1. VTiCN (space group R3m, rhombohedral), under 7.5 GPa: r²SCAN volume strain ε$_V$ -2.341 %
2. Zn$_4$O$_3$S (space group I$\bar{4}$2m, tetragonal), under 12 GPa: r²SCAN volume strain ε$_V$ -7.682 %
3. TaPt$_2$SSe$_5$ (space group P3m1, trigonal), under 3 GPa: r²SCAN+D3(BJ) volume strain ε$_V$ -6.978 %
4. delafossite AgAlO2 (space group R-3m), at 6 GPa: r²SCAN volume strain ε$_V$ -3.176 %
5. MgAlGaSnAs$_4$ (space group I$\bar{4}$, tetragonal), under 1 GPa: HSE volume strain ε$_V$ -1.523 %
6. MgCd$_3$S$_3$Se (space group P3m1, trigonal), under 1 GPa: HSE volume strain ε$_V$ -1.701 %
7. Cu$_3$AsSe$_3$S (space group R3m, rhombohedral), under 4 GPa: r²SCAN volume strain ε$_V$ -4.928 %
8. MgZnO2 (space group P4/mmm), at 5 GPa: r²SCAN volume strain ε$_V$ -2.614 %
9. GaAl$_2$P$_3$ (space group P3m1, trigonal), under 4 GPa: r²SCAN volume strain ε$_V$ -3.955 %
10. AuIn$_3$As$_2$Te$_2$ (space group P$\bar{4}$m2, tetragonal), under 2 GPa: r²SCAN volume strain ε$_V$ -3.416 %
11. TiSiC$_2$ (space group R3m, rhombohedral), under 1.5 GPa: r²SCAN volume strain ε$_V$ -0.768 %
12. anatase-type zirconia, under 4 GPa: HSE volume strain ε$_V$ -2.017 %
13. MgZn2S3 (space group I-4m2), at 2 GPa: r²SCAN volume strain ε$_V$ -2.551 %
14. Al$_3$P$_2$As (space group P3m1, trigonal), under 1 GPa: r²SCAN volume strain ε$_V$ -1.130 %
15. RuO$_4$ (ruthenium tetroxide) (space group I$\bar{4}$2m, tetragonal), under 6 GPa: HSE06+D3 volume strain ε$_V$ -23.77 %
16. K$_2$CdSnS$_4$ (space group I$\bar{4}$, tetragonal), under 1 GPa: r²SCAN volume strain ε$_V$ -4.194 %